- SnWS$_4$ (space group R3m): mTASK theoretical bandgap energy 0.30 eV
- Sr$_2$GeS$_3$ (space group C2/c), on the lattice of Sr2SnS3: WC theoretical bandgap energy 2.33 eV